Simulation summary

Compound  Space group  Case  Functional  Remark  Result  experiment
Mg4In2N  I41/amd, tetragonal  (110) surface, 4.6 Å thin film  r2SCAN  -  near-Fermi-level density of states (DOS, window half-width ≈ 0.2 eV) 0.313 states/eV per atom  -
MnAu4Ag  P4/mmm, tetragonal  (101) surface, 9.4 Å thin film  PBEsol  not the ground state  γ_surf 1.43 J m-2  -
BaTa2O6  P-31m, trigonal  -  MACE-MPA-0+D3(BJ) (machine-learned potential)  without LO-TO splitting  highest-frequency Γ mode without LO–TO splitting 749 cm⁻¹  -
YScInN3  P4/nmm, tetragonal  (100) surface, 9.9 Å thin film  HISS  doubtful: it includes the strain energy of another functional's geometry  γ_surf 2.26 J m-2  -
H3CuZnO3Cl  P21/m, monoclinic  -  r2SCAN  -  largest atomic spin magnetic moment 0.698 μ_B  -
hcp Ag  P63/mmc, hexagonal  Al at a substitutional site (Al_{Ag}), on 1 of 36 sublattice sites  MACE-MPA-0 (machine-learned potential)  -  substitution energy -0.24 eV  -
Ga4As3Sb  C2221, orthorhombic  S-for-As substitution (S_{As}) (site 1 of 2), on 1 of 12 sublattice sites  r2SCAN+SOC  -  calculated maximum bandgap in the neighbourhood of the Fermi energy 0.284 eV; calculated HOMO-LUMO gap 0.000 eV  GaAs0.75Sb0.25 (alloy, F-43m): band gap = 1.08 eV (film, 300 K, photoemission)
BaSr3Mg2Si4O14  Cm, monoclinic  -  PBEsol  doubtful  directionally averaged hole effective mass (harmonic mean) 3.310 mₑ  -
LiBeAs  P63mc  (11-20) surface, 9.6 Å film  rev-vdW-DF2  -  ionization potential (IP) 4.21 eV  -
Hg4ZnSe2Te3  Imm2  (100) surface, 4.4 Å film  r2SCAN  -  ionization potential (IP) 5.25 eV  -
Ca2LaAlN  P2/m, monoclinic  Fe-for-Al substitution (Fe_{Al}), on 1 of 6 sublattice sites  PBEsol  -  substitution energy 2.41 eV  -
TiPtSO3  Cm, monoclinic  -  r2SCAN  -  V/N 12.6 A^3/atom  -